Simulation summary

Q: What does HSEsol give for NaAcPo2 in R-3m?
A: The calculated minimum direct band gap is 2.219 eV and the reciprocal of the direction-averaged inverse hole effective mass is 0.656 m_0.

Task: estimate the HSE06 hybrid DFT result for the (100) surface of barium tin fluoride (Ba4SnF10) in I4/m (9.6 Å slab).
Answer: calculated minimum direct band gap 3.709 eV

Task: estimate the HSE06 hybrid DFT result for scandium telluride (Sc2Te3) in P2_1/m.
Answer: calculated minimum direct band gap 1.018 eV

Task: estimate the HSEsol result for the (110) surface of thallium palladium selenide (Tl2Pd3Se4) in Fmmm (10.8 Å slab).
Answer: calculated minimum direct band gap 0.736 eV

Task: estimate the DFT-LDA result for the Rb-K-Au compound RbKAu2 in Amm2 (remark: doubtful: the gap is so narrow that the bands may be crossed or inverted).
Answer: calculated minimum direct band gap 0.071 eV

Q: What does HISS give for the (100) BaAlSiF surface in P4/nmm (4.2 Å slab)?
A: The calculated minimum direct band gap is 1.293 eV.

Q: What does HSE06 hybrid DFT give for the (11-20) InAl3P2As2 surface in R3m (8.0 Å slab)?
A: The calculated minimum direct band gap is 2.250 eV.

Q: What does HISS give for the (001) surface of scandium silver selenide (ScAgSe2) in P2_12_12_1 (13.1 Å slab)?
A: The calculated minimum direct band gap is 2.229 eV.

Q: What does HISS give for the (010) surface of indium aluminum sulfide (InAlS2) in Ima2 (4.5 Å slab)?
A: The calculated minimum direct band gap is 2.894 eV.

Q: What does HSE06 hybrid DFT give for the (001) LiCdBO3 surface in P-1 (5.5 Å slab)?
A: The calculated minimum direct band gap is 4.955 eV.

Task: estimate the HSE06 hybrid DFT result for laurionite-type SrHOI.
Answer: calculated minimum direct band gap 4.798 eV

Task: estimate the HSE06 hybrid DFT result for the (100) CdSbP surface in C2 (8.8 Å slab).
Answer: calculated minimum direct band gap 1.206 eV